Si4Ge3C (P3m1); DFT (r2SCAN) (remark: doubtful: it includes the strain energy of another functional's geometry); SiC–SiGe mixing energy (P63mc endmembers as reference): 350.8 meV/atom